Calculated properties

surface-bound SiCl2 on silicon-terminated TaSi2(10-12) by rev-vdW-DF2 => ΔZPE of adsorption 0.04 eV, net adsorbate charge (Bader partitioning of the electron density) -0.22 e, change in work function due to adsorption of one adsorbate per 1.53 nm² 0.14 eV, largest harmonic frequency of the adsorbed species 516 cm^-1
trigonal Te, Br(Te) center by r2SCAN+rVV10 with HSE06 band edges (remark: this method missed its lab check) => maximum stable charge state, q_max 1 e
a 6-atom Ti cluster on Cu(111), lowest heaped or upright form by r2SCAN+rVV10 (remark: its magnetic state differs between methods) => minimum intra-cluster Ti-Ti bond length 2.43 Å, shortest bond length to surface Cu 2.44 Å, Q_Bader of the cluster 2.90 e, Σm_Hirshfeld over the cluster atoms (spin only) 7.3 μB, E_adh, frozen free-cluster reference (positive = bound) 11.66 eV
amorphous-phase AlN, one Kr atom, transition-state structure in one cell's limiting constriction, whose centre lies 0.85 Å from the nearest atom of the undistorted network, shortest contact 2.60 Å from guest Kr to host N by r2SCAN+rVV10 (remark: a learned potential made the glass; bonds of the glass change; the gas only turns or shifts at the saddle; a lower path may be missing) => harmonic wavenumber ν̃ of the highest-frequency guest mode in a rigid glass matrix 230 cm^-1, ω_harm of the guest (2nd highest mode, fixed host) 200 cm^-1
Si monovacancy near the SiO2/Si(001) interface (model 3), Si side of interface 2, depth 4.8 Å, site with 4 Si neighbors, EF = E_VBM of Si, Si reference by HISS (remark: one site in one model; the defect moves or rebonds away from this site; not checked against measurements) => E_f (q = -1) 4.59 eV
dissociation of adsorbed Al(N(CH3)2)Br2 into adsorbed AlBr2 and adsorbed N(CH3)2 on Al/Sc-terminated Al3Sc(111) by rev-vdW-DF2 => Al-N separation at the saddle point for the dissociating bond 2.98 Å, ν_imag of the transition state (magnitude, slab frozen) 102 cm^-1, net atomic Bader charges summed over the adsorbate in the transition state -1.43 e, zero-point energy correction to the forward activation energy -0.08 eV
MgAl2O4 spinel in Fd-3m, In on Al's site by r2SCAN => Bader charge on In for defect charge state q = 0 1.94 e, Bader charge on In for defect charge state q = -2 0.73 e
an isolated pair of neutral Ca and Se atoms, lowest electronic state found, relative to the separate atoms by scalar-relativistic LDA (remark: not checked against measurements) => pair potential V(r) at r = 1.2 Å 49.28 eV, pair potential V(r) at r = 1.3 Å 32.32 eV, pair potential V(r) at r = 1.4 Å 21.44 eV, pair potential V(r) at r = 1.5 Å 13.82 eV, pair potential V(r) at r = 1.6 Å 8.078 eV, pair potential V(r) at r = 1.8 Å 0.935 eV
an extra Rb atom in organosilicate glass (SiCOH) with two methyl groups to three Si, Fermi level at mid-gap by r2SCAN+rVV10 on r2SCAN geometries (remark: not checked against measurements; the glass is a bond-switching model) => preferred charge state 1 e
low-density amorphous InGaZnO4 (4.75 g/cm³), O atom (bonded to 1 In, 1 Ga and 1 Zn; to 1 In, 2 Ga and 1 Zn without the defect; 3.31 Å from the defect) at interstitial H (charge +1; as a hydroxyl; nearest metals In at 2.6 Å, In at 2.6 Å, Zn at 3.7 Å, Zn at 3.7 Å and Zn at 3.8 Å) by r2SCAN (remark: not checked against measurements; a learned potential made the glass; without the cell's charged background, about 0.2 eV higher per unit of positive charge; with the core hole its sign may differ) => initial-state O 1s core-level binding energy shift relative to the O average in the defect-free film -0.06 eV, O 1s binding energy shift in the initial-state approximation, relative to the same atom without the defect -0.71 eV
4H-SiC in P63mc, (V(C) + V(Si)) complex, on a hexagonal Si lattice site and a quasi-cubic C lattice site, total spin moment 1 μB in the +1 charge state and 2 μB in the 0 charge state by HISS (remark: the spin is unsure; may be a broken-symmetry spin state; this method missed its lab check) => (+1/0) charge transition level above the VBM 1.54 eV, donor ionization energy (+1/0) 2.14 eV
CH2CCC(ads) → CH2C(ads) + C2(ads) on mixed-terminated (Co/Si) CoSi(100) by rev-vdW-DF2 => TS bond distance of the cleaving C–C bond 2.05 Å, ν_imag of the transition state (magnitude, slab frozen) 410 cm^-1, net atomic Bader charges summed over the adsorbate in the transition state -2.72 e, zero-point energy correction to the forward activation energy -0.07 eV
a free-standing (110) film of 6 cation layers cut from tetragonal (P42/nmc) HfO2, indexed on a 3.6 × 3.6 × 5.2 Å cell, with 4 H2O taken up on each face per 26 Å² cell by one-shot HSE06 on r2SCAN+rVV10 orbitals and geometries (remark: the same calculation in r2SCAN+rVV10 missed its lab check; the bare film was held to its symmetry) => reaction energy per H2O taken up by the bare film (negative if exothermic) -1.079 eV
oxygen vacancy (V_O) in amorphous indium gallium zinc oxide with In:Ga:Zn = 3:2:1, simulation cell of 174 atoms, sample ID 2 by HSE06 + transition-state theory with r2SCAN prefactors (remark: a learned potential made the glass; not checked against measurements; the highest saddle's energy is only estimated; corrected for the glass's own relaxation) => lg(D / cm² s⁻¹) at 100 °C for q = +2 -19.8, lg(D / cm² s⁻¹) at 200 °C for q = +2 -15.8, lg(D / cm² s⁻¹) at 300 °C for q = +2 -13.2, lg(D / cm² s⁻¹) at 400 °C for q = +2 -11.4
polar orthorhombic (Pca21) HfO2 with Ba on 3.12% of the cation sites and compensating vacancies on 1.56% of the O sites, (111) film at -2% biaxial strain, one quasi-random Hf31BaO63 cell, lowest unconstrained path found for polarization reversal in 32 formula units by HSE06 on r2SCAN+rVV10 geometries => computed energy band gap (at the transition state) 5.6 eV
polar orthorhombic ZrO2 (space group 29) with a cation-site Ti fraction of 6.25%, lattice-matched to the polar phase's (111) plane under -2% biaxial strain, own minimum-energy orientation, cation disorder from a single Zr30Ti2O64 SQS by r2SCAN+rVV10 (remark: not checked against measurements) => shortest edge length of the pseudo-cubic unit cell 5.011 Å, intermediate axis length of the pseudocubic unit cell 5.025 Å, largest pseudocubic lattice parameter 5.215 Å
β-Ga2O3 in C2/m, W on Ga's site, on the Ga site with 6 O neighbours at a mean 2.00 Å, net spin 1 μB at charge +2 and 2 μB at charge +1 by HISS (remark: this method missed its lab check) => (+2/+1) charge transition level above the VBM 3.44 eV, (+2/+1) charge transition level below the CBM 1.95 eV
a-InZnO (In:Zn = 5:1), O atom (bonded to 2 In and 1 Zn; to 3 In and 1 Zn without the defect; 2.20 Å from the defect) at interstitial H (charge -1; as a hydroxyl; nearest metals Zn at 2.4 Å, Zn at 2.5 Å, In at 2.7 Å, In at 2.7 Å and In at 3.5 Å) by LAK on r2SCAN geometries (remark: such values missed their lab check; a learned potential made the glass; it may ionize in a larger cell; metals trap two of the electrons, and in HSE06 such forms are almost never as stable as charge +1; includes a lasting rearrangement of the glass) => oxygen-17 quadrupolar coupling C_Q -3.50 MHz
thermal ALD cycle [RhCl(CO)2]2/purge/O2/purge/NH3/purge for Rh growth on Rh(111), doses: 10 Pa for 2 s then 100 Pa for 10 s then 100 Pa for 10 s, with 5 s purges by a mean-field microkinetic model on r2SCAN+rVV10//rev-vdW-DF2 (worse than guessing on published processes) (remark: this model missed its lab check; depends on steps whose barriers are unknown; the model has no sink for the precursor's carbon, so any that stays limits growth; the slab's lower magnetic state isn't used; self-limited growth) => net Rh GPC at 300 °C 2.7 atoms/nm²
amorphous In-Ga oxide (In:Ga = 3:1), In atom (bonded to 6 O; 3.66 Å from the defect) at an O vacancy holding one H (charge +1; as H on metal; the missing O was bonded to 2 In and 1 Ga; nearest metals Ga at 1.8 Å, In at 2.6 Å, In at 2.6 Å, Ga at 2.9 Å and In at 3.6 Å) by r2SCAN (remark: not checked against measurements; a learned potential made the glass; without the cell's charged background, about 0.2 eV higher per unit of positive charge; with the core hole its sign may differ) => initial-state In 1s core-level binding energy shift relative to the In average in the defect-free film -0.29 eV, In 1s binding energy shift in the initial-state approximation, relative to the same atom without the defect -0.02 eV
*MoOCl → *MoO + *Cl over Mo(321) by rev-vdW-DF2 (remark: this method puts whole depositions too far uphill) => reaction energy at infinite separation of the adsorbed species -0.42 eV
vacant O site in amorphous In–Zn oxide (In:Zn = 1:5), simulation cell of 150 atoms, sample ID 3 by HSE06 (relaxed in HSE06) + transition-state theory with r2SCAN prefactors (remark: a learned potential made the glass; not checked against measurements; corrected for the glass's own relaxation; a lower path may be missing) => Ea(D) of the defect (q = +2, 100–400 °C) 1.17 eV, log D0 (base 10, D0 in cm²/s) from the Arrhenius relation D = D0 exp(-Ea/kT), q = +2, 100 to 400 °C -1.5
Sc-doped wurtzite GaN with Sc on 8.33% of cation sites, (0001) growth plane, +2% biaxial strain, disorder represented by a single quasi-random Ga44Sc4N48 supercell by r2SCAN+rVV10 (remark: not checked against measurements) => basal-plane static dielectric constant at fixed strain 10.44, ε∥(0) for E ∥ c at fixed strain 11.59
O substituting for S in free-standing monolayer GaS by rev-vdW-DF2 (remark: a lower bound, as the guest's own compounds aren't counted; not checked against measurements) => formation energy in charge state 0, Ga-rich conditions, with O in equilibrium with O2 gas -2.69 eV, formation energy in charge state 0, S-rich conditions, with O in equilibrium with O2 gas -1.41 eV
low quartz (SiO2), C(O) center, spin state with total moment 1 μB for defect charge +1 and 2 μB for defect charge 0, metastable form of the defect at charge 0 by DD-r2SCAN (remark: one charge is never the lowest (negative U); such values missed their lab check) => vertical emission energy for radiative electron capture at charge state +1 0.82 eV, vertical absorption energy for exciting an electron from the defect at charge 0 to the conduction band 6.71 eV, photon energy of vertical emission on hole capture at charge 0, if radiative 3.87 eV, vertical photoionization energy for hole emission from charge state +1 9.76 eV
bare TiN(100), ordered monolayer of the amine C8H19N (R-NH2 → RNH2*, R = octyl) by rev-vdW-DF2 (remark: this kind of calculation missed its lab check) => molecular areal density of lowest energy per molecule (candidates 3.2, 3.74 and 4.48) 3.20 molecules/nm²
HCHO on Al-terminated γ-TiAl(110) by optB88-vdW//rev-vdW-DF2 (remark: the same calculation in rev-vdW-DF2 missed its lab check on binding energies) => Gibbs adsorption energy within the harmonic approximation at 200 °C and 10 Pa -0.92 eV, Gibbs adsorption energy within the harmonic approximation at 300 °C and 10 Pa -0.65 eV, Gibbs adsorption energy within the harmonic approximation at 400 °C and 10 Pa -0.39 eV
Ta5P3 in Pnma by rev-vdW-DF2 (remark: not checked against measurements) => harmonic Gibbs free energy of formation at 200 °C from solid Ta and black phosphorus -0.746 eV/atom, harmonic Gibbs free energy of formation at 300 °C from solid Ta and black phosphorus -0.741 eV/atom, harmonic Gibbs free energy of formation at 400 °C from solid Ta and black phosphorus -0.736 eV/atom
*CH3C(CH)OH → *CH2C(CH)OH + *H over Ni(111) by harmonic transition-state theory on rev-vdW-DF2 (remark: this method missed its lab check on barriers) => log10 of the rate constant of the forward reaction in s⁻¹ at 200 °C 6.9, log10 of the rate constant of the forward reaction in s⁻¹ at 300 °C 7.8, log10 of the rate constant of the forward reaction in s⁻¹ at 400 °C 8.5, common logarithm of the rate constant of the back reaction in s⁻¹ per site, at 300 °C and unit coverages 6.3
a-GaZnO (Ga:Zn = 5:1), O atom (neighbours Ga at 1.90 Å (which has 4 O), Ga at 1.95 Å (5 O), Ga at 2.01 Å (5 O), Zn at 2.03 Å (5 O)), melt-quench model no. 1, without defects by LAK ΔSCF on r2SCAN geometries (remark: not checked against measurements; a learned potential made the glass) => core-electron binding energy shift ΔCEBE of O 1s from the O mean in the defect-free film 0.34 eV
a shorted capacitor of wurtzite AlN (0001) between MoO2-ended SrMoO3(001) electrodes, 8 cation planes thick, cubic perovskite SrMoO3 strained to fit the film, single domain by r2SCAN+rVV10 (remark: the same calculation in HSE06 missed its lab check; an electrode reconstructed; an interface reacted; sensitive to spin) => n-type Schottky barrier with polarisation pointing away from the interface 3.59 eV, conduction-band offset from the electrode Fermi level (P toward the interface) 2.25 eV, Φp (P pointing away from the interface) 1.30 eV, hole Schottky barrier height with polarization pointing toward the interface 2.64 eV
AlSb in F-43m, F on Sb's site by DD-RSH-CAM => maximum stable charge state, q_max 2 e, q_min (lowest stable charge state) -2 e